{"formula": "post-reaction complex of the silylation RhCl(CO)₂ + Si₂H₆ → Rh(SiH₃)(CO)₂ + SiH₃Cl in the gas phase", "case": "singlet", "xc": "ωB97X-D3(BJ)", "Si-Cl distance (bond that the reaction forms) [Å]": 2.08, "Si-Cl Mayer bond order (bond that the reaction forms)": 1.08}
{"formula": "TS for the homogeneous vapor-phase exchange of ligands that converts ZnCl₂ and SiH₂Cl₂ into ZnHCl and SiHCl₃", "case": "singlet path", "xc": "ωB97X-D3(BJ)", "Si-Cl distance (forming bond) [Å]": 2.23, "Si-Cl Mayer bond order (forming bond)": 0.80}
{"formula": "the transition state of the gas-phase oxidative addition Co(CH2CHCH2)(CO)2 + SiH2Cl2 → Co(CH2CHCH2)(SiH2Cl)Cl(CO)2", "case": "singlet path", "xc": "ωB97X-D3(BJ)", "Si-Cl distance (breaking bond) [Å]": 2.15, "Si-Cl Mayer bond order (breaking bond)": 0.87, "Co-Si distance (forming bond) [Å]": 2.59, "Co-Si Mayer bond order (forming bond)": 0.37, "Co-Cl distance (forming bond) [Å]": 2.31, "Co-Cl Mayer bond order (forming bond)": 0.47}
{"formula": "vapor-phase SiCl₂ insertion into a bond of SiCl(CH₃)₃ producing CH₃Si(CH₃)₂SiCl₃", "xc": "ωB97X-D3(BJ)", "Si-Cl distance (broken bond, in the product) [Å]": 3.61, "Si-Cl Mayer bond order (broken bond, in the product)": 0.02, "Si-Si distance (new bond in the product) [Å]": 2.32, "Si-Si Mayer bond order (new bond in the product)": 0.89, "Si-Cl distance (new bond in the product) [Å]": 2.05, "Si-Cl Mayer bond order (new bond in the product)": 1.18}
{"formula": "gas-phase addition TS for MoO₂Cl₂ + SiH₂Cl₂ → MoO(SiH₂ClO)Cl₃", "case": "singlet path", "xc": "ωB97X-D3(BJ)", "Si-Cl distance (breaking bond) [Å]": 2.36, "Si-Cl Mayer bond order (breaking bond)": 0.58, "Mo-Cl distance (forming bond) [Å]": 2.48, "Mo-Cl Mayer bond order (forming bond)": 0.66, "Si-O distance (forming bond) [Å]": 1.83, "Si-O Mayer bond order (forming bond)": 0.66}
{"formula": "SiCl(CH₃)₃ + Si(NH₂)₄ → Si(CH₃)₃(NH₂) + SiCl(NH₂)₃ transition state (gas phase)", "case": "singlet path, step 2 of 2; second reactant: a molecular model of an amino group; surface modeled: silicon nitride", "xc": "ωB97X-D3(BJ)", "Si-Cl distance (bond that the reaction forms) [Å]": 2.26, "Si-Cl Mayer bond order (bond that the reaction forms)": 0.84}
{"formula": "gas-phase reaction SiCl(CH3)3 + Si(OH)(OSiH3)3 → Si(OH)(CH3)3 + SiCl(OSiH3)3", "case": "second reactant: a molecular model of a lone silanol; surface modeled: silica", "xc": "ωB97X-D3(BJ)", "Si-Cl distance (reacting bond in the first reactant) [Å]": 2.08, "Si-Cl Mayer bond order (reacting bond in the first reactant)": 1.09, "Hirshfeld charge on the Si in the first reactant [e]": 0.39, "Si-O distance (reacting bond in the second reactant) [Å]": 1.63, "Si-O Mayer bond order (reacting bond in the second reactant)": 1.34, "Hirshfeld charge on the Si at the reaction site in the second reactant [e]": 0.61}
{"formula": "transition state of the gas-phase silylation SiHCl3 + SiHCl3 → SiHCl2SiCl3 + HCl", "case": "singlet path", "xc": "ωB97X-D3(BJ)", "Si-Cl distance (breaking bond) [Å]": 2.50, "Si-Cl Mayer bond order (breaking bond)": 0.55, "H-Si distance (breaking bond) [Å]": 1.76, "H-Si Mayer bond order (breaking bond)": 0.33, "Si-Si distance (forming bond) [Å]": 2.65, "Si-Si Mayer bond order (forming bond)": 0.49}
{"formula": "TS for the homogeneous vapor-phase exchange of ligands that converts MoO₂Cl₂ and SiH(CH₃)₃ into MoH(O)₂Cl and SiCl(CH₃)₃", "case": "singlet path", "xc": "ωB97X-D3(BJ)", "Si-Cl distance (forming bond) [Å]": 2.47, "Si-Cl Mayer bond order (forming bond)": 0.49}
{"formula": "gas-phase reaction SiCl3(CH2CH2CH3) + HOSiH2OSiH2OH → SiCl2(CH2CH2CH3)(OSiH2OSiH2OH) + HCl", "case": "second reactant: a molecular model of a pair of neighbouring silanols; surface modeled: silica", "xc": "ωB97X-D3(BJ)", "Si-Cl distance (reacting bond in the first reactant) [Å]": 2.04, "Si-Cl Mayer bond order (reacting bond in the first reactant)": 1.20, "Hirshfeld charge on the Si in the first reactant [e]": 0.36, "H-O distance (shorter reacting bond in the second reactant) [Å]": 0.96, "H-O Mayer bond order (shorter reacting bond in the second reactant)": 0.94, "H-O distance (longer reacting bond in the second reactant) [Å]": 0.97}
{"formula": "transition state of the gas-phase ligand exchange HfCl4 + SiH3N(CH3)2 → Hf(N(CH3)2)Cl3 + SiH3Cl", "case": "singlet path", "xc": "ωB97X-D3(BJ)", "Si-Cl distance (forming bond) [Å]": 2.15, "Si-Cl Mayer bond order (forming bond)": 0.86}
{"formula": "gas-phase reaction SiCl(CH3)3 + Si(O)(OSiH3)2 → Si(CH3)3(OSiCl(OSiH3)2)", "case": "second reactant: a molecular model of a silanone, which is an Si=O; surface modeled: silica", "xc": "ωB97X-D3(BJ)", "Si-Cl distance (reacting bond in the first reactant) [Å]": 2.08, "Si-Cl Mayer bond order (reacting bond in the first reactant)": 1.09, "Hirshfeld charge on the Si in the first reactant [e]": 0.39}
{"formula": "TS for the homogeneous vapor-phase exchange of ligands that converts SiCl₄ and AlH₃ into SiHCl₃ and AlH₂Cl", "case": "singlet path, step 2 of 2", "xc": "ωB97X-D3(BJ)", "Si-Cl distance (bond that the reaction breaks) [Å]": 2.36, "Si-Cl Mayer bond order (bond that the reaction breaks)": 0.62, "Al-H distance (bond that the reaction breaks) [Å]": 1.72, "Al-H Mayer bond order (bond that the reaction breaks)": 0.36, "Si-H distance (bond that the reaction forms) [Å]": 1.59, "Si-H Mayer bond order (bond that the reaction forms)": 0.57}
{"formula": "transition structure for the gas-phase addition of MoCl₅ to the NHSiH₂NHSiH₂ ring to form Mo(NHSiH₂NHSiH₂Cl)Cl₄", "case": "doublet path; second reactant: a molecular model of a silazane ring of two Si; surface modeled: silicon nitride", "xc": "ωB97X-D3(BJ)", "Si-Cl distance (forming bond) [Å]": 2.31, "Si-Cl Mayer bond order (forming bond)": 0.65}
{"formula": "gaseous SiCl2(NMe3)", "xc": "PBE0-D3(BJ)", "Si-Cl distance (centre to ligand) [Å]": 2.145, "Si-N distance (centre to ligand) [Å]": 2.070, "intrinsic atomic orbital charge on the central Si [e]": 0.46, "Bader charge on the central Si [e]": 1.51}
{"formula": "gaseous SiCl(OH)⁻", "case": "doublet, anion of: chloro(hydroxo)silicon", "xc": "ωB97X-D3(BJ)", "Si-Cl distance [Å]": 2.280, "Si-O distance [Å]": 1.725, "Cl-Si-O angle [degrees]": 95}
{"formula": "TS for the homogeneous vapor-phase exchange of ligands that converts SiCl₄ and SiH(CH₃)₃ into SiHCl₃ and SiCl(CH₃)₃", "case": "singlet path", "xc": "ωB97X-D3(BJ)", "Si-Cl distance (forming bond) [Å]": 2.51, "Si-Cl Mayer bond order (forming bond)": 0.47}
{"formula": "encounter complex for gas-phase conversion of ScCl₃ and SiH(CH₃)₃ into ScHCl₂ and SiCl(CH₃)₃ by ligand exchange", "case": "singlet", "xc": "ωB97X-D3(BJ)", "Si-Cl distance (bond that the reaction forms) [Å]": 3.82, "Si-Cl Mayer bond order (bond that the reaction forms)": 0.00}
{"formula": "SiCl₃(CH₂CH₂CH₃) + HOSiH₂OSiH₂OH → SiCl₂(CH₂CH₂CH₃)(OSiH₂OSiH₂OH) + HCl transition state (gas phase)", "case": "singlet path; path: proton relay through the neighboring OH; second reactant: a molecular model of a pair of neighbouring silanols; surface modeled: silica", "xc": "ωB97X-D3(BJ)", "Si-Cl distance (breaking bond) [Å]": 2.53, "Si-Cl Mayer bond order (breaking bond)": 0.53, "H-O distance (shorter breaking bond) [Å]": 1.02, "H-O Mayer bond order (shorter breaking bond)": 0.77, "H-O distance (longer breaking bond) [Å]": 1.28, "H-O Mayer bond order (longer breaking bond)": 0.35}
{"formula": "gas-phase reaction between WO₂Cl₂ and SiH₂Cl₂ yielding the addition product WO(SiH₂ClO)Cl₃", "xc": "ωB97X-D3(BJ)", "Si-Cl distance (broken bond, in the product) [Å]": 3.66, "Si-Cl Mayer bond order (broken bond, in the product)": 0.00, "W-Cl distance (new bond in the product) [Å]": 2.30, "W-Cl Mayer bond order (new bond in the product)": 1.07, "Si-O distance (new bond in the product) [Å]": 1.65, "Si-O Mayer bond order (new bond in the product)": 1.07}
{"formula": "the transition state of the gas-phase silylation Nb(CH3)3Cl2 + Si2H6 → Nb(SiH3)(CH3)3Cl + SiH3Cl", "case": "singlet path", "xc": "ωB97X-D3(BJ)", "Si-Cl distance (forming bond) [Å]": 2.26, "Si-Cl Mayer bond order (forming bond)": 0.72}
{"formula": "gas-phase addition TS for MoO₂Br₂ + SiH₂Cl₂ → MoO(SiH₂ClO)Br₂Cl", "case": "singlet path", "xc": "ωB97X-D3(BJ)", "Si-Cl distance (breaking bond) [Å]": 2.36, "Si-Cl Mayer bond order (breaking bond)": 0.58, "Mo-Cl distance (forming bond) [Å]": 2.47, "Mo-Cl Mayer bond order (forming bond)": 0.67, "Si-O distance (forming bond) [Å]": 1.83, "Si-O Mayer bond order (forming bond)": 0.66}
{"formula": "transition state for formation of Ni(SiH₃)Cl and SiH₃Cl from NiCl₂ and Si₂H₆ by homogeneous vapor-phase silylation", "case": "triplet path", "xc": "ωB97X-V", "Si-Cl distance (forming bond) [Å]": 2.33, "Si-Cl Mayer bond order (forming bond)": 0.66}
{"formula": "TS for the homogeneous vapor-phase exchange of ligands that converts RhCl(CO)₂ and SiH₂I₂ into RhI(CO)₂ and SiH₂ClI", "case": "singlet path", "xc": "ωB97X-D3(BJ)", "Si-Cl distance (forming bond) [Å]": 2.28, "Si-Cl Mayer bond order (forming bond)": 0.72}
{"formula": "initial complex formed by RhCl(CO)₂ and Si₂H₆ en route to Rh(SiH₃)(CO)₂ and SiH₃Cl via gas-phase silylation", "case": "singlet", "xc": "ωB97X-D3(BJ)", "Si-Cl distance (bond that the reaction forms) [Å]": 3.81, "Si-Cl Mayer bond order (bond that the reaction forms)": 0.00}
{"formula": "abstraction GeCl₄(g) + SiH₃(g) → GeCl₃(g) + SiH₃Cl(g)", "xc": "ωB97X-D3(BJ)", "Si-Cl distance (new bond in the second product) [Å]": 2.05, "Si-Cl Mayer bond order (new bond in the second product)": 1.13, "Hirshfeld charge on the Si in the second product [e]": 0.34}
{"formula": "the reactant complex of the gas-phase oxidative addition Ru(CH3)Cp(CO) + SiH2Cl2 → Ru(SiH2Cl)(CH3)CpCl(CO)", "case": "singlet", "xc": "ωB97X-D3(BJ)", "Si-Cl distance (bond that the reaction breaks) [Å]": 2.08, "Si-Cl Mayer bond order (bond that the reaction breaks)": 1.08, "Ru-Si distance (bond that the reaction forms) [Å]": 2.31, "Ru-Si Mayer bond order (bond that the reaction forms)": 0.86, "Ru-Cl distance (bond that the reaction forms) [Å]": 3.60, "Ru-Cl Mayer bond order (bond that the reaction forms)": 0.04}
{"formula": "Si(CH₃)₄ + SiH₂Cl₂ → SiCl(CH₃)₃ + SiH₂ClCH₃ (gas-phase ligand exchange)", "xc": "ωB97X-D3(BJ)", "Si-Cl distance (new bond in the first product) [Å]": 2.08, "Si-Cl Mayer bond order (new bond in the first product)": 1.09, "Hirshfeld charge on the Si in the first product [e]": 0.39, "Si-C distance (new bond in the second product) [Å]": 1.86, "Si-C Mayer bond order (new bond in the second product)": 1.13, "Hirshfeld charge on the Si in the second product [e]": 0.35}
{"formula": "second intermediate in the aqueous cleavage of the Si-Cl bond of SiCl2(OH)-Cl by acid hydrolysis with H3O⁺", "case": "3 further explicit waters, etchant at 1 mol/L, associative path; at this point: adduct", "xc": "B3LYP-D4/C-PCM", "Si-Cl distance (bond to the leaving group) [Å]": 2.197}
{"formula": "gaseous SiCl(NMe2)2", "case": "name: chlorobis(dimethylamido)silicon", "xc": "ωB97X-D3(BJ)", "Si-Cl distance [Å]": 2.095, "shortest Si-N distance (center to ligand) [Å]": 1.712, "longest Si-N distance (center to ligand) [Å]": 1.719, "smallest Cl-Si-N angle [degrees]": 106, "largest Cl-Si-N angle [degrees]": 113, "N-Si-N angle [degrees]": 108}
{"formula": "reaction of SiH₂Cl₂ with SiH₄ to form SiH₃SiH₂Cl and HCl in the gas phase", "xc": "ωB97X-D3(BJ)", "Si-Cl distance (reacting bond in the first reactant) [Å]": 2.04, "Si-Cl Mayer bond order (reacting bond in the first reactant)": 1.18, "Hirshfeld charge on the Si in the first reactant [e]": 0.35, "H-Si distance (reacting bond in the second reactant) [Å]": 1.48, "H-Si Mayer bond order (reacting bond in the second reactant)": 0.96}
{"formula": "gaseous SiCl3Br", "xc": "PBE0-D3(BJ)", "Si-Cl distance (centre to ligand) [Å]": 2.024, "Si-Br distance (centre to ligand) [Å]": 2.184, "intrinsic atomic orbital charge on the central Si [e]": 1.06, "Bader charge on the central Si [e]": 2.89}